{"formula": "Ca3NiIn3Ge2", "sg": "P-62m, hexagonal", "xc": "r2SCAN", "bulk modulus [GPa]": 61}
{"formula": "MnCu5Ge2", "sg": "P4/mmm, tetragonal", "xc": "r2SCAN", "bulk modulus [GPa]": 127}